Computed values

According to r2SCAN, an O atom (bonded to 3 In; 3.90 Å from the defect) at interstitial H (charge +1; as a hydroxyl; nearest metals Zn at 2.5 Å, Zn at 2.5 Å, In at 2.7 Å, In at 3.0 Å and In at 3.0 Å) in amorphous In-Zn oxide (In:Zn = 1:1) (remark: not checked against measurements; a learned potential made the glass; without the cell's charged background, about 0.2 eV higher per unit of positive charge; with the core hole its sign may differ) has an initial-state O 1s binding-energy shift (relative to its element's mean in the defect-free film) of 0.17 eV and an initial-state O 1s binding-energy shift (relative to the same atom without the defect) of -0.03 eV.

According to harmonic transition-state theory on r2SCAN+rVV10//rev-vdW-DF2, the reaction Ru(acac)2* → Ru(CH3C(O)CHC(CH2)O)(acac)* + H* on Al/Ru-terminated RuAl(110) (acac: acetylacetonate) (remark: the same calculation in rev-vdW-DF2 missed its lab check on barriers; the slab's lower magnetic state isn't used) has a log10 of the forward rate constant in s⁻¹ (200 °C) of 9.0, a log10 of the forward rate constant in s⁻¹ (300 °C) of 9.9, a log10 of the forward rate constant in s⁻¹ (400 °C) of 10.6 and a log10 of the backward rate constant in s⁻¹ (300 °C, per site at unit coverages) of 7.9.

At the harmonic transition-state theory on r2SCAN+rVV10//rev-vdW-DF2 level, loss of one Cl from adsorbed Mo((CH$_3$)$_3$CN)2Cl$_2$ to give adsorbed Mo((CH$_3$)$_3$CN)2Cl and an adsorbed Cl atom on Mo(110) carrying 11.4 H per nm² (supercell area of 1.75 nm²) (remark: the same calculation in rev-vdW-DF2 missed its lab check on clean surfaces' barriers; the barrier may be too high, as the path starts above the reactants' lowest state; may be too fast, as any rise to the separated fragments isn't counted) shows a log10 of the forward rate constant in s⁻¹ (200 °C) of 5.6, a log10 of the forward rate constant in s⁻¹ (300 °C) of 6.9, a log10 of the forward rate constant in s⁻¹ (400 °C) of 7.7 and a log10 of the reaction probability per collision from the gas (300 °C, if the layer doesn't block it) of 0.0.

At the rev-vdW-DF2//r2SCAN+rVV10 level, the reaction GeH4(g) + NH2* → NH(GeH3)* + H2(g) (exchange with a surface group; the molecule's Ge atom gives one of its own H atoms to the leaving group, and takes the surface's) at a surface Al atom on AlN (10$\bar{1}$0) surface, otherwise clean (neighbouring N capped by H, 1.23 nm² simulation cell) (remark: not checked against measurements; a lower path may exist; the reference surface relaxed to a lower form; the surface rearranged as it relaxed) shows an activation barrier (from an intermediate) of 3.20 eV, a transition-state energy (relative to the separated reactants) of 2.17 eV and a reverse barrier (from the adsorbed products) of 2.11 eV.